DFT results

DFT (r2SCAN) predicts that a hafnium substitutional on gallium in monoclinic GaAl7N8 in #8 (ordered phase of the alloy) has a distance from the Hf atom to its nearest neighbour, N (charge +1) of 2.02 Å, a displacement of the Hf atom from the lattice site (charge +1) of 0.06 Å, a distance from the Hf atom to its nearest neighbour, N (charge 0) of 2.03 Å and a displacement of the Hf atom from the lattice site (charge 0) of 0.21 Å.
r2SCAN+rVV10 predicts that HfI4 adsorbed on a full inhibitor layer of acetic acid (bound by AcOH → C2H3O2* + ½ H2; 7.6 per nm²), less one molecule per cell, on bare Ru(0001) (1.57 nm² cell) (remark: not checked against measurements) has a molecular adsorption energy (negative if bound) of -0.46 eV.
ωB97M(2) with measured sublimation enthalpies gives the reaction Ir(CH2CHCHCH2)Cp(g) + 30/13 H2O(g) → Ir(s) + 10/13 CpH(g) + CH2CHCHCH2(g) + 15/13 CO2(g) + 5/2 H2(g) (remark: the same calculation in ωB97M-V missed its lab check) a reaction enthalpy at 298 K of 1.31 eV.
DFT (LDA) predicts that rutile TiO2 codoped with 1 Al_Ti and 1 P_Ti per 8 f.u. (space group P1, lowest-energy configuration sampled, fully relaxed at zero pressure, a ≤ b in the parent rutile frame) (remark: not checked against measurements; the cell is polar, so this may be a frozen ferroelectric's response; undoped rutile TiO2 comes out much too soft; includes local shifts around the defects) has an ionic polarization from formal charges of 28.0 μC/cm².
DFT (r2SCAN) predicts that an O atom (bonded to 4 In; 3.25 Å from the defect) at an O vacancy (charge 0; the missing O was bonded to 2 In and 2 Zn; nearest metals In at 1.6 Å, In at 1.9 Å, Zn at 2.4 Å, Zn at 3.1 Å and Ga at 3.6 Å) in a-InGaZnO4 at a low density of 5.53 g/cm³ (remark: such values missed their lab check; a learned potential made the glass) has a quadrupole coupling C_Q of ¹⁷O of -1.10 MHz and a field-gradient asymmetry η of 0.87.
RPBE//rev-vdW-DF2 predicts that the decomposition of Ti(CH2)Cl3* into TiCl3* + CH2* on the Si-terminated (021) facet of TiSi2 in the C49 structure (cell axes a < c < b) (remark: this method puts whole depositions too far uphill; the surface itself rearranges) has a reaction energy (each species adsorbed separately) of -0.02 eV.
r2SCAN-D4/SMD//B3LYP-D4 with no outer waters predicts that the aqueous conversion of [Cr(OH)2(H2O)3] (square pyramidal, quintet) to [Cr(OH)2(H2O)2] (square planar, quintet) (balanced with H2O(l)) (remark: not checked against measurements) has a standard Gibbs energy change at 25 °C of -12.8 kJ/mol.
DFT (r2SCAN) gives the intrinsic stacking fault (ISF) on (111) in cubic gallium(III) arsenide in #216 (3% tensile strain normal to the plane, including the work done against the constant normal stress, periodic repeat of 47 Å) (remark: not checked against measurements; a shift away from the gap comes only from the repetition) a calculated band gap narrowing of 0.010 eV, a valence band edge relative to the perfect crystal's of 0.018 eV and a conduction band edge relative to the perfect crystal's of 0.008 eV.
r2SCAN+rVV10//rev-vdW-DF2 predicts that the decomposition of surface-bound HCOOH to surface-bound CHOH and O on Mo(110) with 10.7 coadsorbed F atoms per nm² (supercell area of 1.12 nm²) (remark: not checked against measurements; the layer rearranges into a higher form than its reference, and a lower one may exist; the layer has a lower arrangement that the search missed) has a reaction energy (each species adsorbed separately) of -1.15 eV.
DD-RSH-CAM gives the ruthenium interstitial in cubic In3AlAs4 in #215 (ordered phase of the alloy) (remark: a lower state may be missing; this method missed its lab check on levels) a zero phonon line (hole capture at charge 0) of 0.60 eV.
transition-state theory on optB88-vdW//r2SCAN+rVV10 predicts that H2O adsorbed on a full inhibitor layer of 3-hexyne (bound by hexyne + H* → C6H11*; 2.8 per nm²) on Cu native-oxide surrogate, Cu2O(100) with 5.6 bridging OH per square nanometer (surface cell area 1.43 nm², p = 10 Pa) (remark: r2SCAN+rVV10 missed its lab check on layers' densities and losses) has a log10 of the equilibrium fractional coverage by the intact molecule, ignoring reactions (250 °C) of -7.1.
DFT (r2SCAN) gives an In atom (bonded to 5 O; to 6 O without the defect; 2.45 Å from the defect) at an O vacancy (charge 0; the missing O was bonded to 3 In and 1 Ga; nearest metals Ga at 1.5 Å, In at 1.8 Å, In at 2.4 Å, In at 3.3 Å and Ga at 3.3 Å) in amorphous In-Ga mixed oxide with a molar In-to-Ga ratio of 3:1 (remark: not checked against measurements; a learned potential made the glass; with the core hole its sign may differ) an initial-state In 1s binding-energy shift (relative to its element's mean in the defect-free film) of -0.12 eV and an initial-state In 1s binding-energy shift (relative to the same atom without the defect) of 0.16 eV.
transition-state theory on optB88-vdW//r2SCAN+rVV10 gives the reaction Mo(CO)6 → Mo(CO)5* + CO at a full inhibitor layer of hexafluoroacetylacetone (enol) (bound by Hhfac + NH2* → C5HO2F6* + NH3; 1.7 per nm²) on amorphous Si3N4 film surface with NH2 and NH site densities of 4.3 and 4.3 nm⁻², respectively (surface cell area 1.16 nm², p = 10 Pa) (remark: not checked against measurements; its edge-sharing tetrahedra may be unusually reactive; one patch of a glass that a learned potential made; the slab has a lower form; with estimated vibrations) a log10 of the rate constant of the reaction from the adsorbed state in s⁻¹ (250 °C) of -7.3.
r2SCAN+rVV10//rev-vdW-DF2 gives Al(CH3)2Cl* → Al(CH3)Cl* + CH3* on Al/Ir-terminated IrAl(110) (remark: this method puts whole depositions too far uphill) a reaction energy (each species adsorbed separately) of -0.16 eV.
r2SCAN-D4//ωB97X-D3(BJ) gives the gas-phase bond fission of GeHFCl yielding GeHF + Cl (remark: not checked against measurements) a bond dissociation energy at 0 K of 2.81 eV.
r2SCAN-D4//ωB97X-D3(BJ) predicts that the gas-phase dissociative electron attachment e⁻ + GaMe2(dmp) → GaMe2 + dmp⁻ (dmp: 3-dimethylaminopropyl) (remark: not checked against measurements) has a thermochemical threshold energy at 0 K of 3.70 eV.
ωB97M-V//ωB97X-D3(BJ) predicts that gaseous ZnHBr (name: bromohydridozinc) has a change in the cation's energy on relaxing from the neutral's geometry of -0.16 eV.
ωB97M-V//ωB97X-D3(BJ) predicts that the gas-phase dissociative electron attachment e⁻ + InH2(tBu) → InH2⁻ + tBu (remark: not checked against measurements) has a thermochemical threshold energy at 0 K of 0.85 eV.
HISS predicts that N-decorated O vacancy near the interface of amorphous HfO2 on amorphous InGa3Zn2O8 (a-HfO2 side of interface 1, d = 0.2 Å) (remark: one site in one model; includes a wider rearrangement of the stack; a lower structure may be missing; the passivant doesn't stay bonded at the defect; not checked against measurements) has a passivation reaction energy (negative if exothermic) exchanging atoms with N2 molecules (Fermi level at mid-gap of amorphous InGa3Zn2O8) of 0.16 eV and a passivation reaction energy (negative if exothermic) from NH3, releasing 3/2 H2 (Fermi level at mid-gap of amorphous InGa3Zn2O8) of 1.38 eV.
transition-state theory on RPBE//r2SCAN+rVV10 gives the reaction AsHC(CH3)3* → AsH2* + CH2C(CH3)2(g) (β-hydride elimination; the group's β H atom goes to the As atom that bore the alkyl) at the two atoms of one dimer (Ge-AsHC(CH3)3 and Ge-H) on Si(001)-(2×1) with first-layer atoms of Ge and all other surface sites capped by H (2.36 nm² supercell) (remark: not checked against measurements; a lower path may exist; a structure isn't fully relaxed) a log10 of the rate constant of crossing the barrier in s⁻¹ (400 °C) of 1.6, a log10 of the rate constant of crossing the barrier in s⁻¹ (600 °C) of 4.5, a log10 of the rate constant of crossing the barrier in s⁻¹ (800 °C) of 6.3 and a log10 of the rate constant of crossing the barrier in s⁻¹ (1000 °C) of 7.5.
ωB97M-V//ωB97X-D3(BJ) gives the reaction ZnH(OH)(g) + e⁻ → ZnH⁻(g) + OH(g) (remark: not checked against measurements) a thermochemical threshold energy at 0 K of 3.52 eV.
scalar-relativistic r2SCAN gives an isolated neutral S–Ag atom pair (different orbitals for different spins, lowest state found) a net number of unpaired spins (2 Å apart) of 1 and a net number of unpaired spins (2.2 Å apart) of 1.
rev-vdW-DF2//r2SCAN+rVV10 gives the etch step (*O)2SiF2 + HF(g) → (*O)SiF3 + *OH (HF breaking the Si-O back bond; once the site has reacted with 1 HF) on α-cristobalite SiO2(101) slab terminated with F at an areal density of 4.9 nm⁻² (cell area 1.63 nm²) (remark: r2SCAN+rVV10 missed its lab check on barriers) an activation barrier (from the adsorbed state) of 1.01 eV, a transition-state energy (relative to the separated reactants) of 0.82 eV, a reverse barrier of 1.00 eV and an overall barrier (largest rise from any state to a later one) of 1.01 eV.
ωB97M-V/SMD//B3LYP-D4 gives the aqueous cleavage of the B-N bond of B(OH)2-NHB(NH2)2 (a cluster model of boron nitride) by acid hydrolysis with H3O⁺ (3 further explicit waters, etchant at 1 mol/L, associative path) (remark: this method missed its lab check) a Gibbs energy barrier at 25 °C (largest rise from the reactants or any minimum reached first) of 43.9 kJ/mol, a log10 of the Eyring rate per bond in s⁻¹ (25 °C, 1 mol/L of etchant) of 5.1 and a log10 of the second-order Eyring rate constant per bond in L mol⁻¹ s⁻¹ (25 °C, dilute limit) of 6.8.
hybrid DFT (HSE06) predicts that a silicon vacancy close to the Si(110)/SiO2 interface (2.9 Å deep on the Si side of interface 1, 4 Si bonds at the site) (remark: one site in one model; one charge is only metastable; a nearby site is lower; a lower state of another sort isn't counted; this method missed its lab check) has a vertical level above valence band of Si (charge +1 to 0) of 0.12 eV, a relaxation energy after the vertical transition (charge +1 to 0) of 0.16 eV and a mass-weighted displacement ΔQ between the charge states (+1/0) of 3.1 amu^½ Å.
CCSD(T)//PBE0-D3(BJ) predicts that the gas-phase reaction ZrCl3(OEt) → ZrCl2(OEt) + Cl (remark: not checked against measurements) has a bond dissociation enthalpy at 298 K of 480.4 kJ/mol.
r2SCAN on r2SCAN+rVV10 geometries predicts that a substrate-free ZrO2 film 8 cation layers thick, cut parallel to the (111) plane of the monoclinic P21/c crystal (H2O coverage of 4 per 49 Å² on each side) (remark: the same calculation in r2SCAN+rVV10 missed its lab check) has a surface energy (mean of both faces, relative to the crystal and free H2O at 0 K) of -0.19 J/m² and an energy change from the bare film (per H2O taken up, negative if favorable) of -1.183 eV.
r2SCAN+rVV10 gives Lu-doped zinc-blende Ga0.75Sc0.25N (4.17% of cations replaced) (fully relaxed Ga34Sc12Lu2N48 supercell, one special quasi-random structure) (remark: not checked against measurements) a lattice constant a of 4.609 Å.
r2SCAN-D4//ωB97X-D3(BJ) predicts that the gas-phase dissociation NsBu2 → CH3CHNCH(CH3)CH2CH3 + C2H5 (parent molecule: di-sec-butylaminyl radical) (remark: not checked against measurements) has a bond dissociation energy at 0 K of 0.73 eV.
DD-r2SCAN predicts that a substitutional fluorine atom in diamond (carbon) (spin magnetic moments of 0 and 1 μB in charge states +1 and 0, respectively) (remark: other motions may carry the capture; such barriers missed their lab check, and real ones can be far lower) has a Marcus capture barrier (hole capture at charge 0) of 0.78 eV.
CCSD(T)//ωB97X-D3(BJ) predicts that the gas-phase ion-pair formation e⁻ + SeI3 → SeI2⁺ + I⁻ + e⁻ (remark: not checked against measurements) has a thermochemical threshold energy at 0 K of 5.80 eV.
RPBE-D3//r2SCAN+rVV10 gives AlMe2Cl adsorbed on fluorinated bixbyite Y2O3(111), with 9.3 F per nm² (coverage 0.52 per nm², intact) (remark: not checked against measurements; one of several forms of this termination; counts from the monomer, though the vapour can be largely dimers) an adsorption energy (negative if bound) of -2.05 eV.